PET-MAD-S 1.6 (machine-learned potential) gives BaHAt (space group P4/nmm) an elastic constant C44 of 14.69 GPa, a Poisson's ratio (Hill average) of 0.244, a longitudinal speed of sound in a polycrystal of 2.435 km/s, a transverse speed of sound in a polycrystal of 1.416 km/s and an elastic Debye temperature of 147.9 K.
GGA-PBEsol predicts that ordered In0.8Ga0.2As0.8Sb0.2 (space group I-4m2) has an elastic constant C44 of 33.55 GPa, a Poisson's ratio (Hill average) of 0.294, a Vickers hardness (empirical estimate) of 3.902 GPa, a longitudinal speed of sound in a polycrystal of 3.983 km/s, a transverse speed of sound in a polycrystal of 2.151 km/s and an elastic Debye temperature of 234.7 K.
MACE-MPA-0 (machine-learned potential) predicts that ordered Al0.75Ga0.25N (space group I-42m) has an elastic constant C44 of 162.6 GPa, a Poisson's ratio (Hill average) of 0.253, a Vickers hardness (empirical estimate) of 17.06 GPa, a longitudinal speed of sound in a polycrystal of 9.314 km/s, a transverse speed of sound in a polycrystal of 5.359 km/s and an elastic Debye temperature of 799.0 K.
r²SCAN predicts that Pt2Ni3Cu (space group P4/mmm) (remark: doubtful) has an elastic constant C44 of 134.0 GPa, a Poisson's ratio (Hill average) of 0.317, a longitudinal speed of sound in a polycrystal of 4.875 km/s, a transverse speed of sound in a polycrystal of 2.526 km/s and an elastic Debye temperature of 363.7 K.